{"formula": "W2MoS6", "sg": "Cm", "case": "ultrathin sheet, number of layers: 2", "xc": "PBE+D3(BJ)", "remark": "doubtful", "conduction band minimum below the vacuum level [eV]": 4.03}
{"formula": "Ga3In3Se4Te2", "sg": "Cm", "case": "ultrathin sheet, 1L", "xc": "PBE+D3(BJ)", "remark": "doubtful", "conduction band minimum below the vacuum level [eV]": 4.14}